compound, symmetry, method, average volume per atom [A^3/atom]
K2Li2TiSe4, C2/m, r2SCAN+D3(BJ)-ATM, 22.7